Calculations on the (11-20) facet of trigonal Al2GaP2As (#156) (5.9 Å thin film) with r2SCAN meta-GGA yield an electron affinity χ of 5.00 eV. Calculations on the (11-20) facet of rhombohedral InAlO3 (#161) (10.4 Å thin film) with DFT (PBE) yield an electron affinity χ of 4.86 eV. In experiments on PbTe (Fm-3m), the electron affinity is 4.6 eV. Calculations on the (001) surface of rock-salt PbTe (Fm-3m) (16.1 Å film) with LAK yield an electron affinity χ of 3.41 eV. Calculations on a sheet of monoclinic SnPtSSe3 (#6) (1-layer slab) with DFT-LDA (remark: doubtful) yield an electron affinity χ of 4.87 eV. Experimentally, CuInSe2 (I-42d) has an electron affinity of 4.6 eV. With PBE+D3(BJ), we obtain for the (1 1 0) facet of chalcopyrite CuInSe2 (8.3 Å thin film) an electron affinity χ of 4.22 eV. Calculations on a sheet of Hf2ZrS4Te2 with HSE06@PBE yield an electron affinity χ of 4.64 eV. With DFT (PBE), we obtain for the (1 1 0) facet of thortveitite-type Y2Si2O7 (10.7 Å thin film) an electron affinity χ of 2.09 eV. Calculations on the (0 1 0) facet of orthorhombic HfNbO4 (#59) (7.2 Å thin film) with DFT (PBE) yield an electron affinity χ of 3.16 eV. Measurements on InP (cubic, F-43m) find an electron affinity of 4.38 eV. With HSE06@PBE, we obtain for the (10-10) surface of wurtzite InP (P63mc) (7.3 Å film) an electron affinity χ of 3.83 eV. With DFT (PBE), we obtain for the (0 1 0) facet of orthorhombic AlBN2 (#26) (10.0 Å thin film) an electron affinity χ of 3.13 eV. With r2SCAN meta-GGA, we obtain for the (11-20) facet of wurtzite MgSe (8.4 Å thin film) an electron affinity χ of 3.14 eV. When HgTe (F-43m) is measured, the electron affinity is 5.5 eV. With DFT (PBE), we obtain for the (1 1 0) facet of cubic HgTe (#216) (11.8 Å thin film) an electron affinity χ of 4.58 eV. With HSE06@PBE, we obtain for the (110) surface of LiAgCl2 (P4/mmm) (13.3 Å film) an electron affinity χ of 3.17 eV. Calculations on the (0 1 0) facet of monoclinic GeSiN2O (#9) (8.5 Å thin film) with PBE0@PBE yield an electron affinity χ of 3.32 eV. When BN (cubic, F-43m) is measured, the electron affinity is -0.3 eV. With DFT (PBE), we obtain for the (10-10) facet of wurtzite BN (4.4 Å thin film) an electron affinity χ of 1.23 eV. With HSE06 hybrid DFT, we obtain for the (11-20) surface of Zn3S2Se (P3m1) (7.7 Å film) an electron affinity χ of 3.13 eV.